Al3B2P3Sb2 (space group R3m) was studied in MACE-MPA-0 (machine-learned potential) (remark: without LO-TO splitting), where its top zone-centre optical mode equals 552 cm^-1. Experiment gives unstrained LiF (rock-salt, Fm-3m) a band gap of 14.0 eV (approximate). lithium fluoride (LiF) (biaxial ε_∥ = +1.6%, (110) plane) was studied in HSE, where its calculated lowest direct bandgap equals 11.19 eV. Within GGA-PBEsol, BeCd3S4 (space group P-43m) is found to have a mean electronic dielectric constant ε_∞ of 6.146, a mean long-wavelength refractive index of 2.479 and a refractive index difference n_e − n_o of 0.000. Within r²SCAN, the hafnium indium nitride Hf2InN (space group P63/mmc, no. 194) (biaxial ε_∥ = +1%, (11-20) plane) is found to have a lowest optical-branch frequency at the BZ center (negative for an imaginary mode) of 49.42 cm^-1. intermetallic ZrPtIn (space group P-62m, no. 189) was studied in HSEsol (remark: without LO-TO splitting), where its top zone-centre optical mode equals 218 cm^-1. Within r²SCAN, Ra2SrSe3 (space group Immm) is found to have a frequency of the highest optical mode at Γ in the computed cell of 141.2 cm^-1. AsCuFSr (space group P4/nmm, no. 129) ([100], [001] shear strain component = +3.38%) was studied in PBEsol+D3(BJ), where its calculated E_gap equals 0.00 eV. Within r2SCAN+SOC, intermetallic Zr4PdAg (space group I422, no. 97) is found to have an electronic density of states near the Fermi level (within about 0.2 eV) of 0.986 states/eV per atom. Within GGA-PBEsol, the scandium gallium aluminum nitride ScGaAl2N4 (space group Cmmm, no. 65) is found to have a lowest optical-branch frequency at the BZ center (negative for an imaginary mode) of 176.2 cm^-1, a mean electronic dielectric constant ε_∞ of 7.073, a directionally averaged lattice thermal conductivity κ_L at room temperature of 14.52 W m-1 K-1, a Tr(κ_L)/3 at room temperature with zero isotopic mass variance of 14.60 W m-1 K-1 and a mean long-wavelength refractive index of 2.660. Mg2Se2Te5Zn5 (space group R3m, no. 160) was studied in SevenNet-0 (machine-learned potential), where its Voigt–Reuss–Hill shear modulus equals 15.86 GPa, its Young's modulus E in the Hill approximation equals 42.36 GPa, its elastic constant C11 equals 67.35 GPa, its elastic constant C12 equals 31.62 GPa, its elastic constant C13 equals 28.45 GPa and its elastic constant C33 equals 74.46 GPa. Within HSE06+D3(BJ), 1T-TiTe2 (space group P-3m1) (+1.5% shear strain between [1-100] and [11-20]) is found to have a lowest optical-branch frequency at the BZ center (negative for an imaginary mode) of 112.9 cm^-1. silver dithionate (AgSO3) (space group P21/m, no. 11) was studied in HSE (remark: doubtful: this method may have relaxed the cell to another structure than the given one), where its calculated E_gap equals 3.32 eV. Within TM, intermetallic ScTaGa (space group P4/nmm, no. 129) is found to have a formation energy of -0.41 eV per atom. Within AM05, Hg4PbSe2Te3 (space group R3m, no. 160) is found to have a formation energy of -0.17 eV per atom. TiMo2 (space group Cmmm) was studied in PET-OMat-S (machine-learned potential), where its bulk modulus K equals 191 GPa. Within HSE, fluorite-type Al2Cu is found to have an electronic density of states near the Fermi level (within about 0.2 eV) of 0.231 states/eV per atom and an average v_F of 13.79 10⁵ m/s. In5NAs4 (space group R3m) was studied in BEEF-vdW, where its atomic volume equals 27.3 Å^3/atom. Within HSE, LaTeCl (space group Pnma) is found to have a calculated lowest direct bandgap of 1.592 eV. Within MACE-MPA-0 (machine-learned potential), As2CdO7Zn (space group Cc, no. 9) is found to have a formation energy of -1.42 eV per atom. intermetallic HfPdAgSn (space group F-43m, no. 216) was studied in PET-OMat-S (machine-learned potential), where its formation energy equals -0.34 eV per atom. GaPOS3 (space group P1) (+2.4% uniaxial strain along [001]) was studied in r²SCAN, where its unit-cell parameter a equals 5.300 angstrom, its lattice parameter b equals 5.628 angstrom, its length of lattice vector c equals 5.815 angstrom, its theoretical density equals 2.751 g cm⁻³, its nearest-neighbor distance averaged over all atoms equals 1.856 angstrom and its shortest S–neighbor distance in the first coordination shell equals 2.044 angstrom. Within MACE-MPA-0 (machine-learned potential), Ag5Sn (space group R32) is found to have a bulk modulus K of 64 GPa. Within DFT-LDA, the rhodium aluminum silicide Rh2AlSi2 (space group C2/m, no. 12) is found to have an electronic density of states near the Fermi level (within about 0.4 eV) of 0.250 states/eV per atom. AlIn2NP2 (space group I-4m2, no. 119) was studied in PET-OMAD-S (machine-learned potential), where its lowest optical-branch frequency at the BZ center (negative for an imaginary mode) equals 89.70 cm^-1.